Calculated properties

tetragonal W₃Cr₂ (space group P4/mmm, tetragonal), (101) surface plane, 11.9 Å film / r2SCAN / density of states within about 0.2 eV of the Fermi level 0.658 states/eV per atom / spin polarisation near the Fermi level 4.24 % / largest spin moment on one atom 3.269 μB
AgCuTl2Cl6 (space group I4/mmm), neutral Tl-on-Cl antisite (site 2 of 2), 30-atom cell, from the pure elements / rMS-RPBEl (remark: doubtful: it includes the strain energy of another functional's geometry) / formation energy 0.0 eV
monoclinic Cs₂Ge₃Te₅ (space group C2/m, monoclinic), Sr_Cs defect, 1 in 6 / r2SCAN / substitution energy -0.9 eV
trigonal HfZrPtS₆ (space group P3m1, trigonal), neutral V_S defect (site 6 of 6), 36-atom cell / BEEF-vdW (remark: doubtful: the moment doesn't fit the electron count, so bands are partly filled on this k-mesh) / net spin moment of the cell 1.867 μB / largest spin moment on one atom 0.274 μB
Ca2Rh4Sn3Sb (space group C222), Bi substituting for Sn (4-fold site), 1 in 9 / HSE06 / substitution energy 0.8 eV
tetragonal MgPt₅As (space group P4/mmm, tetragonal), Cd_Mg defect, 1 in 4 / OFR2 / density of states within about 0.4 eV of the Fermi level 0.443 states/eV per atom
Ge₂STe, sheet / r2SCAN (remark: doubtful) / electron affinity 3.5 eV
tetragonal Fe₄CoNi₁₁ (space group P4/mmm, tetragonal) / PET-OMat-S (machine-learned potential) / elastic constant C44 133.1 GPa / Poisson's ratio (Hill average) 0.255